Computed values

With vdW-DF2, we obtain for N2O adsorbed on bare Ni(111) (coverage 1.20 per nm², intact) (remark: at best metastable, as a reacted form is lower in r2SCAN+rVV10) a shortest N-Ni bond length between adsorbate and surface of 1.97 angstrom.